Simulation summary

crystal	space group	system	functional	result
LiCoP2O7	C2	element: Li	r2SCAN+U	average binding energy of the Li atoms 5.79 eV per atom; V_avg for 100% Li extraction 5.79 V; Li-induced volumetric strain with respect to the empty framework 0.0 %; average voltage for full Li extraction 5.79 V
LiMn₂AsO₆	R3	element: Li	r2SCAN+U	average binding energy of the Li atoms 4.08 eV per atom; V_avg for 100% Li extraction 4.08 V; Li-induced volumetric strain with respect to the empty framework 5.3 %; energy of the fully Li-extracted structure relative to competing phases 78 meV atom⁻¹; average voltage for full Li extraction 4.08 V
LiNiVO4	Imma	element: Li	PBE+U	average binding energy of the Li atoms 4.87 eV per atom; V_avg for 100% Li extraction 4.87 V; Li-induced volumetric strain with respect to the empty framework 12.0 %
Li2Ni3F12	R-3	element: Li	r2SCAN meta-GGA	average binding energy of the Li atoms 6.98 eV per atom; V_avg for 100% Li extraction 6.98 V; Li-induced volumetric strain with respect to the empty framework -3.0 %; energy of the fully Li-extracted structure relative to competing phases 30 meV atom⁻¹; average voltage for full Li extraction 6.98 V
LiMgRhCl₆	P2/m	element: Li	r2SCAN meta-GGA	average binding energy of the Li atoms 4.56 eV per atom; V_avg for 100% Li extraction 4.56 V; Li-induced volumetric strain with respect to the empty framework 3.8 %; energy of the fully Li-extracted structure relative to competing phases 69 meV atom⁻¹; average voltage for full Li extraction 4.56 V